Calculated properties

formula; symmetry; case; functional; d_min(Cl-Si) [Å]; d_min(Cl-Mo) [Å]; Cl offset from the closest perfect-lattice Si position (a vacancy) [Å]; jump length of Cl [Å]
MoSi2; No. 139; interstitial Cl (Cl_i) diffusion, on the way Cl takes a site of Si and pushes that atom out, at the highest saddle for diffusion in three dimensions, Cl next to 4 Si and 2 Mo, host Si displaced off the lattice sites; r²SCAN; 2.12; 2.46; 1.40; 1.80